DFT results

| formula | space group | functional | result |
|---|---|---|---|
| C17H17N3O4 | P1 | r²SCAN+rVV10 shifted to the HSE06 gap | refractive index n (λ → ∞) 1.81; high-frequency dielectric constant 3.28; index of refraction at 589 nm 1.87; long-wavelength birefringence 0.465; birefringence at a wavelength of 589 nm 0.538; Abbe's number 18 |
| orthorhombic WRb2F8 | Imm2 | r²SCAN shifted to the HSE06 gap | refractive index n (λ → ∞) 1.53; high-frequency dielectric constant 2.34; index of refraction at 589 nm 1.54; long-wavelength birefringence 0.034; birefringence at a wavelength of 589 nm 0.035; Abbe's number 59 |
| cubic Mn4Be3Ge3O12Se | P-43n | r²SCAN+U shifted to the HSE06 gap | refractive index n (λ → ∞) 1.79; high-frequency dielectric constant 3.21; index of refraction at 589 nm 1.82; Abbe's number 32; E_onset (direct absorption, α = 1/μm) 4.03 eV; computed absorption onset relative to the band gap 0.14 eV |
| monoclinic KCuS2O8 | C2/m | r²SCAN shifted to the HSE06 gap | refractive index n (λ → ∞) 2.07; high-frequency dielectric constant 4.30; index of refraction at 589 nm 3.56; long-wavelength birefringence 0.702; birefringence at a wavelength of 589 nm 3.006; E_onset (direct absorption, α = 1/μm) 1.94 eV |
| Ce4MoO10 | R-3m | r²SCAN+U shifted to the HSE06 gap | refractive index n (λ → ∞) 2.55; high-frequency dielectric constant 6.52; index of refraction at 589 nm 2.76; long-wavelength birefringence 0.022; birefringence at a wavelength of 589 nm 0.032; E_onset (direct absorption, α = 1/μm) 1.68 eV |
| trigonal HgK2Cs3F9 | P-3m1 | r²SCAN shifted to the HSE06 gap | refractive index n (λ → ∞) 2.17; high-frequency dielectric constant 4.70; index of refraction at 589 nm 1.15; long-wavelength birefringence 0.043; birefringence at a wavelength of 589 nm 0.032; E_onset (direct absorption, α = 1/μm) 1.13 eV |
| SrCrNpO6 | P-31c | r²SCAN shifted to the HSE06 gap | refractive index n (λ → ∞) 2.12; high-frequency dielectric constant 4.50; index of refraction at 589 nm 2.22; long-wavelength birefringence 0.301; birefringence at a wavelength of 589 nm 0.359; E_onset (direct absorption, α = 1/μm) 2.63 eV |
| monoclinic VTiO4 | C2/m | r²SCAN+U shifted to the HSE06 gap | refractive index n (λ → ∞) 2.23; high-frequency dielectric constant 4.99; index of refraction at 589 nm 2.34; long-wavelength birefringence 0.130; birefringence at a wavelength of 589 nm 0.125; Abbe's number 12 |
| monoclinic CuAs2O6 | C2/m | r²SCAN shifted to the HSE06 gap | refractive index n (λ → ∞) 1.94; high-frequency dielectric constant 3.75; index of refraction at 589 nm 1.97; long-wavelength birefringence 0.121; birefringence at a wavelength of 589 nm 0.140; Abbe's number 36 |
| Na2BaGeTe4 | I-42m | r²SCAN+rVV10 shifted to the HSE06 gap | refractive index n (λ → ∞) 2.68; high-frequency dielectric constant 7.20; index of refraction at 589 nm 3.13; long-wavelength birefringence 0.013; birefringence at a wavelength of 589 nm 0.042; E_onset (direct absorption, α = 1/μm) 1.85 eV |
| monoclinic BiCaO3 | C2/c | r²SCAN shifted to the HSE06 gap | refractive index n (λ → ∞) 2.38; high-frequency dielectric constant 5.64; index of refraction at 589 nm 2.94; long-wavelength birefringence 0.100; birefringence at a wavelength of 589 nm 0.302; E_onset (direct absorption, α = 1/μm) 2.25 eV |
| rhombohedral PtBi6PbI12 | R-3 | r²SCAN shifted to the HSE06 gap with spin–orbit coupling | refractive index n (λ → ∞) 3.04; high-frequency dielectric constant 9.24; index of refraction at 589 nm 3.56; long-wavelength birefringence 0.065; birefringence at a wavelength of 589 nm 0.582; E_onset (direct absorption, α = 1/μm) 1.32 eV |
| ZnSbI | Cmcm | r²SCAN+rVV10 shifted to the HSE06 gap | refractive index n (λ → ∞) 2.67; high-frequency dielectric constant 7.10; index of refraction at 589 nm 3.02; long-wavelength birefringence 0.105; birefringence at a wavelength of 589 nm 0.227; E_onset (direct absorption, α = 1/μm) 2.20 eV |
| laurionite-type BaOHI | - | r²SCAN shifted to the HSE06 gap with spin–orbit coupling | refractive index n (λ → ∞) 1.87; high-frequency dielectric constant 3.50; index of refraction at 589 nm 1.92; long-wavelength birefringence 0.037; birefringence at a wavelength of 589 nm 0.042; Abbe's number 29 |
| orthorhombic NaK2RbCl4 | Cmcm | r²SCAN+rVV10 shifted to the HSE06 gap | refractive index n (λ → ∞) 1.53; high-frequency dielectric constant 2.35; index of refraction at 589 nm 1.55; long-wavelength birefringence 0.007; birefringence at a wavelength of 589 nm 0.007; Abbe's number 49 |
| TlGdP2S6 | P21 | r²SCAN+rVV10 shifted to the HSE06 gap | refractive index n (λ → ∞) 2.44; high-frequency dielectric constant 5.97; index of refraction at 589 nm 2.57; long-wavelength birefringence 0.091; birefringence at a wavelength of 589 nm 0.099; Abbe's number 15 |
| hexagonal FeMn3O8 | P6_3mc | r²SCAN+U shifted to the HSE06 gap | refractive index n (λ → ∞) 2.77; high-frequency dielectric constant 7.70; index of refraction at 589 nm 2.76; long-wavelength birefringence 0.030; birefringence at a wavelength of 589 nm 0.336; E_onset (direct absorption, α = 1/μm) 1.65 eV |
| K2TlNbO4 | Fmm2 | r²SCAN shifted to the HSE06 gap | refractive index n (λ → ∞) 1.84; high-frequency dielectric constant 3.37; index of refraction at 589 nm 1.89; long-wavelength birefringence 0.081; birefringence at a wavelength of 589 nm 0.097; Abbe's number 22 |
| Tb4Si2O7S3 | I41/amd | r²SCAN shifted to the HSE06 gap | refractive index n (λ → ∞) 2.16; high-frequency dielectric constant 4.68; index of refraction at 589 nm 2.23; long-wavelength birefringence 0.003; birefringence at a wavelength of 589 nm 0.005; Abbe's number 23 |
| triclinic NiPb2LiO6 | P1 | r²SCAN+U shifted to the HSE06 gap | refractive index n (λ → ∞) 2.52; high-frequency dielectric constant 6.35; index of refraction at 589 nm 2.75; long-wavelength birefringence 0.233; birefringence at a wavelength of 589 nm 0.575; E_onset (direct absorption, α = 1/μm) 1.73 eV |
| orthorhombic MnZnMg14O16 | Pmmm | r²SCAN+U shifted to the HSE06 gap | refractive index n (λ → ∞) 1.74; high-frequency dielectric constant 3.03; index of refraction at 589 nm 1.76; long-wavelength birefringence 0.010; birefringence at a wavelength of 589 nm 0.012; Abbe's number 55 |
| orthorhombic AlYSr2S5 | Cmc2_1 | r²SCAN shifted to the HSE06 gap | refractive index n (λ → ∞) 2.21; high-frequency dielectric constant 4.88; index of refraction at 589 nm 2.30; long-wavelength birefringence 0.027; birefringence at a wavelength of 589 nm 0.034; Abbe's number 19 |
| orthorhombic TcAgNa2F8 | Cmmm | r²SCAN shifted to the HSE06 gap | refractive index n (λ → ∞) 1.72; high-frequency dielectric constant 2.97; index of refraction at 589 nm 2.25; long-wavelength birefringence 0.469; birefringence at a wavelength of 589 nm 1.566; E_onset (direct absorption, α = 1/μm) 2.13 eV |
| monoclinic BiSAt | P2_1/m | r²SCAN+rVV10 shifted to the HSE06 gap | refractive index n (λ → ∞) 3.02; high-frequency dielectric constant 9.09; index of refraction at 589 nm 3.71; long-wavelength birefringence 0.281; birefringence at a wavelength of 589 nm 0.757; E_onset (direct absorption, α = 1/μm) 2.10 eV |